Calculated properties

formula; functional; activation energy (E_a) relative to the adsorbed reactant state [eV]; saddle-point energy with respect to the gaseous reactant [eV]
the reaction CH3Br* → CH3* + Br* on Mo/Si-terminated tetragonal MoSi2(110); RPBE//rev-vdW-DF2; 0.95; 0.75